Simulation summary

formula; symmetry; case; method; remark; ΔE_sub [eV]
Cu1 N2 P1; I-42d, tetragonal; indium atom occupying a phosphorus lattice site (InP), 1/8 substitution; MACE-MPA-0 (machine-learned potential); -; 2.11
Mg1 O8 Sc4 Zn1; R3m, rhombohedral; lithium atom occupying a zinc lattice site (LiZn), 1/4 substitution; DFT-PBEsol; -; 1.17
Bi2 Ge3 O9; P6_3/m, hexagonal; boron atom occupying a germanium lattice site (BGe), 1/6 substitution; r2SCAN+rVV10; -; 0.19
beta-tungsten disilicide; -; platinum atom occupying a tungsten lattice site (PtW), 1/9 substitution; SevenNet-0 (machine-learned potential); -; 0.50
Hf5 Si4; P4_12_12, tetragonal; antimony atom occupying a silicon lattice site (SbSi) (site 1 of 2), 1/16 substitution; SG4; doubtful: it includes the strain energy of another functional's geometry; 1.24
Ag2 Ge1 In2 O6; C2/m, monoclinic; nitrogen atom occupying an oxygen lattice site (NO) (4-fold site), 1/18 substitution; DFT-r2SCAN; -; 4.40
beta-molybdenum digermanide; I4/mmm, tetragonal; zinc atom occupying a germanium lattice site (ZnGe), 1/18 substitution; r2SCAN+rVV10; -; 0.43
IST (In3SbTe2); C2/m, monoclinic; phosphorus atom occupying a tellurium lattice site (PTe), 1/10 substitution; PET-OMat-S (machine-learned potential); -; 0.80
CaMg5Ga2; Immm; Cd substituting for Ga, 1 in 6; DFT-HSE06; -; 0.33
Al2 C5 Si2 Zr2; R-3m, rhombohedral; oxygen atom occupying a carbon lattice site (OC) (4-fold site), 1/15 substitution; r2SCAN+D3(BJ); -; -2.59
Hf1 N2 Sc1; P4/mmm, tetragonal; zirconium atom occupying a hafnium lattice site (ZrHf), 1/8 substitution; DFT-HSE06; -; -0.08
CaMo6Se8; R-3; P substituting for Se (next to 1 Ca and 3 Mo), 1 in 16; DFT-r2SCAN; -; 1.21
cubic Laves phase YCo2; Fd-3m; Ta substituting for Y, 1 in 8; DFT-PBEsol; -; 0.44
Pb4 S2 Se1 Te1; Pmm2, orthorhombic; bismuth atom occupying a tellurium lattice site (BiTe), 1/4 substitution; WC; doubtful: it includes the strain energy of another functional's geometry; 1.24
Nb3Ir; Pm-3n; W substituting for Ir, 1 in 8; r2SCAN+SOC; doubtful; 1.87
Hf2 Ir1 Ni3 Si4; P-4m2, tetragonal; aluminum atom occupying a nickel lattice site (AlNi) (8-fold site), 1/12 substitution; SOGGA; -; 0.83